Calculated properties

InNb3 [Pm-3n, #223], at 6 GPa by PBEsol+DMFT -> theoretical E_gap 0.00 eV; vs experiment: InNb3 (Pm-3n) at ambient pressure: band gap 0 eV (a metal, no gap)